[r²SCAN + Landauer transport] θ-CuAl2 (101)[010] symmetric tilt grain boundary with Sn replacing Al, 4.34 solute atoms per nm² (remark: this method missed its lab check on pure metals' clean boundaries; a lower structure of the clean boundary exists; may not be converged): specific resistance added to the clean boundary's = 0.088 fΩ m², specific resistance = 0.756 fΩ m², mean electron reflection probability = 42.5 %, Landauer conductance per area = 0.5616 ×10¹⁵ S/m²
[LAK on r²SCAN geometries] non-crystalline InGaZnO4 formed by cooling at 3 kelvin per picosecond, O atom (bonded to 1 Ga and 3 Zn; 3.42 Å from the defect) at an O vacancy (charge +2; the missing O was bonded to 2 In and 1 Ga; nearest metals In at 2.5 Å, In at 2.6 Å, Ga at 2.6 Å, Ga at 3.2 Å and Zn at 3.2 Å) (remark: such values missed their lab check; a learned potential made the glass): quadrupole coupling C_Q of ¹⁷O = -2.26 MHz
[rev-vdW-DF2] O2 adsorbed on Al/Co-terminated CoAl(110) (remark: some starts fell apart, so it may be short-lived): shortest bond from adsorbate O to surface Al = 1.79 Å, shortest bond from adsorbate O to surface Co = 1.90 Å, O-O bond length within the adsorbate = 1.54 Å
[harmonic transition-state theory on optB88-vdW//rev-vdW-DF2] the reaction cyclo[CH(SiCl2)CHCHCHCH]* → (Cp)* + SiCl2* on Si-terminated C54-TiSi2(111) (remark: the same calculation in rev-vdW-DF2 missed its lab check on barriers; the surface itself rearranges): log10 of the backward rate constant in s⁻¹ (300 °C, per site at unit coverages) = 8.6
[DFT-r2SCAN] a-In–Ga–Zn–O with cation ratio In:Ga:Zn = 2:1:2, O atom (bonded to 2 In, 1 Ga and 1 Zn; 3.56 Å from the defect) at an O vacancy (charge +2; the missing O was bonded to 2 In and 2 Zn; nearest metals In at 2.4 Å, Zn at 2.7 Å, In at 2.8 Å, Zn at 3.2 Å and In at 3.6 Å) (remark: such values missed their lab check; a learned potential made the glass; includes a lasting rearrangement of the glass): quadrupole coupling C_Q of ¹⁷O = 1.73 MHz, field-gradient asymmetry η = 0.46
[rev-vdW-DF2] dissociation of adsorbed H2 into 2 H adatoms on Rh(111) at a Cp coverage of 2.5 nm⁻², 1.57 nm² cell (remark: this method missed its lab check on clean surfaces' barriers; the clean surface's cell may differ in width; the top lies below the separated reactants or products): energy of the transition state less that on the clean surface, both relative to the gas = 0.20 eV
[scalar-relativistic LDA] isolated system of one neutral gallium atom and one neutral rhodium atom, lowest electronic state found, head-on collision, by centre-of-mass energy (remark: not checked against measurements): distance of closest approach (at 1 eV) = 1.666 Å, distance of closest approach (at 3 eV) = 1.612 Å, distance of closest approach (at 10 eV) = 1.488 Å, distance of closest approach (at 30 eV) = 1.314 Å, distance of closest approach (at 100 eV) = 1.077 Å, distance of closest approach (at 300 eV) = 0.844 Å
[ωB97M-V/C-PCM//B3LYP-D4] aqueous cleavage of the Si-H bond of SiH(SiH3)2-H (a cluster model of silicon) by HF with H3O⁺, 3 further explicit waters, etchant at 1 mol/L, its parts already together, direct path with no adduct (remark: this method missed its lab check): Gibbs energy of the reactant complex relative to the separated reactants (25 °C) = 40.3 kJ/mol, Gibbs energy of the transition state relative to the separated reactants (Si-F forms, Si-H breaks and 3 H transfers, 25 °C) = 112.0 kJ/mol, Gibbs energy of the product complex relative to the separated reactants (25 °C) = -28.3 kJ/mol
[LAK + defect scattering theory] AlNi (No. 221), substitutional Ru impurity at the Ni site (remark: not checked against measurements): residual resistivity in the dilute limit = 6.08 μΩ cm per at.%
[B3LYP-D4/C-PCM] Si-N hydrolysis reaction, assisted by H2PO4⁻, in aqueous etching of silicon nitride (modeled as a Si(OH)3-NHSiH3 cluster), 3 further explicit waters, etchant at 1 mol/L, associative path (remark: this method missed its lab check; ωB97M-V's Si-N barriers are far below those from measured etch rates): Gibbs energy rise at 25 °C (between the two points that set ωB97M-V's barrier) = 52.4 kJ/mol
[ωB97M-V without VV10//ωB97X-D3(BJ)] gaseous Rh(O)H2, name: dihydridooxorhodium (remark: not checked against measurements): mean static electronic polarizability = 6.31 Å³
[rev-vdW-DF2] HfSi (No. 62), (011) face, outer planes as cut: Hf2/Si2/Si2/Hf2 at depths of 0.0/0.8/1.5/2.3 Å, axes: 6.9 × 3.8 × 5.2 Å (remark: not checked against measurements): surface energy = 2.36 J/m2
[r²SCAN ΔSCF] amorphous In-Ga-Zn oxide (In:Ga:Zn = 1:3:2), Zn atom (with a share of the trapped electrons; neighbours O at 1.97 and 2.02 Å; nearest metal In at 2.72 Å; 1.66 Å from the defect) at an O vacancy (charge 0; the missing O was bonded to 1 In, 1 Ga and 1 Zn; nearest metals Zn at 1.7 Å, In at 2.0 Å, Ga at 2.6 Å, Zn at 3.2 Å and Ga at 3.6 Å) (remark: not checked against measurements; a learned potential made the glass): core-level Zn 2p binding-energy shift (relative to its element's mean in the defect-free film) = 0.04 eV
[rev-vdW-DF2//r²SCAN+rVV10] bare Cu(111) surface, reaction [C6H5S]* + Ru(tmm)(CO)3 → [C6H5S]Ru(tmm)(CO)2* + CO (Ru(tmm)(CO)3 = tricarbonyl(trimethylenemethane)ruthenium) at a full inhibitor layer of benzenethiol (bound by PhSH → C6H5S* + ½ H2; 5.4 per nm²), less one molecule per cell,, 1.48 nm² cell (remark: not checked against measurements; a lower path may exist; from a constrained structure, not a true saddle): transition-state energy (relative to the separated reactants) = 4.42 eV, activation barrier (from the adsorbed state) = 4.78 eV
[DFT-r2SCAN] Pd2Si (P-62m), free-standing 0.9 nm thick (0001) film, 5 atomic layers, both faces Pd/Si-terminated and cut 1.75 Å above the next Pd/Si layer (remark: this method missed its lab check on elements' work functions): work function = 4.40 eV
[HSE06//r²SCAN+rVV10] a single Cu adatom on bare InP(110) (remark: the same calculation in r2SCAN+rVV10 missed its lab check on barriers): hopping diffusion barrier in the easiest direction = 0.452 eV, hopping diffusion barrier in the second easiest direction = 0.698 eV
[ωB97M-V//ωB97X-D3(BJ)] gaseous ZnEt(SiMe3), name: ethyl(trimethylsilyl)zinc: change in the cation's energy on relaxing from the neutral's geometry = -0.52 eV
[detailed balance with unit sticking on optB88-vdW//rev-vdW-DF2] Ir(EtCp)(cod) adsorbed on Ir(211), cod: 1,5-cyclooctadiene (remark: the same calculation in rev-vdW-DF2 missed its lab check on binding energies): log10 of the desorption rate constant in s⁻¹ (200 °C) = -24.4, log10 of the desorption rate constant in s⁻¹ (300 °C) = -16.6, log10 of the desorption rate constant in s⁻¹ (400 °C) = -11.1
[ωB97M-V//ωB97X-D3(BJ)] homogeneous gas reaction in which SnCl4 and AlI3 swap ligands to yield SnCl3I and AlClI2 (remark: not checked against measurements): reaction enthalpy at 298 K = -33.3 kJ/mol, Gibbs energy of reaction at 100 °C and 1 bar = -41.1 kJ/mol, Gibbs energy of reaction at 200 °C and 1 bar = -43.2 kJ/mol, Gibbs energy of reaction at 300 °C and 1 bar = -45.3 kJ/mol, Gibbs energy of reaction at 400 °C and 1 bar = -47.4 kJ/mol
[ωB97M-V/SMD//B3LYP-D4] H3O⁺-mediated hydrolysis of the Si–O bond of the SiO_xN_y model cluster Si(NH2)2(OH)-OSiH3 in water, 3 further explicit waters, etchant at 1 mol/L, associative path (remark: this method missed its lab check; the change with temperature is unreliable; probably overstates the barrier, as another protonated group would leave first): Gibbs energy barrier at 80 °C (largest rise from the reactants or any minimum reached first) = 58.7 kJ/mol, log10 of the Eyring rate per bond in s⁻¹ (80 °C, 1 mol/L of etchant) = 4.2, Gibbs energy barrier at 160 °C (largest rise from the reactants or any minimum reached first) = 62.3 kJ/mol, log10 of the Eyring rate per bond in s⁻¹ (160 °C, 1 mol/L of etchant) = 5.4
[optB88-vdW//rev-vdW-DF2] the reaction SiH4* + Br* → SiH3* + HBr* on Mo(111) (remark: not checked against measurements): reaction energy (each species adsorbed separately) = 0.88 eV
[LAK on r²SCAN geometries] a-In–Ga–Zn–O with cation ratio In:Ga:Zn = 1:2:1, Ga atom (bonded to 4 O; 2.96 Å from the defect) at interstitial H (charge -1; as a hydroxyl; nearest metals Ga at 2.5 Å, Ga at 2.6 Å, Ga at 2.9 Å, Ga at 3.0 Å and Zn at 3.2 Å) (remark: such values missed their lab check; a learned potential made the glass; metals trap two of the electrons, and in HSE06 such forms are almost never as stable as charge +1): quadrupole coupling C_Q of ⁷¹Ga = 18.5 MHz
[PBE0-D3(BJ) on r²SCAN+rVV10 geometries] borophosphosilicate glass with three B and two P to 14 Si (modelled as Si28B6P4O75), reaction Si-O + H2 → Si-H + H-O of one molecule with one Si-O bond, at one 1.6 Å bond picked for a low transition state, with the attacked Si bonded to 4 O, and the leaving O to 2 Si at an angle of 149° to the bond (remark: barely checked against measurements; the glass is a bond-switching model; other bonds change too; probably about 0.2 eV too low, to judge by coupled cluster on molecules; a higher saddle may lie on the way): transition-state energy (relative to the free gas and the empty glass) = 1.61 eV, activation barrier (from the molecule's lowest state beside the bond) = 1.49 eV
[CCSD(T)//ωB97X-D3(BJ)] the gas-phase dissociative electron attachment e⁻ + InMe2(SH) → InMe(SH) + CH3⁻ (remark: not checked against measurements): thermochemical threshold energy at 0 K = 2.63 eV